Simulation summary

Within r²SCAN, ZrRuCu (Cmcm, #63) is found to have a total magnetic moment per atom of 0.00 Bohr magnetons per atom.

Within r²SCAN, Ga4GeSb2Te (I-4) is found to have an electronic contribution to the dielectric constant from r2SCAN of 14.82.

Within r2SCAN+rVV10, for the best-conducting or the mean polarisation, Y3MgAl2 (P-3m1) (remark: above a zero of ε1 at 0.68 eV that is too damped to count) is found to have a lowest plasmon resonance energy (max-conductivity or avg. polarization) of 12.93 eV.

Within r2SCAN+rVV10, RbSeO2F (Pnma, #62) is found to have a shear elastic modulus of 11 GPa and a tensile modulus of 29 GPa.

Within r2SCAN's bands fitted to HSE06's (with spin-orbit coupling), ordered Mg0.5Zn0.5Te (P-4m2, #115) is found to have an input bandgap (HSE06+SOC) of 2.17 eV.

Ac3InS6 (Cmc2_1, #36) was studied in HSE, where its computed direct gap E_g^dir equals 3.47 eV.

A (11-24) slab of epsilon-indium monoselenide was studied in r2SCAN+rVV10, where its specific surface energy equals 0.71 J m⁻².

Within r²SCAN, In3Se2 (R-3m) is found to have a volume per atom of 27.0 Å³/atom.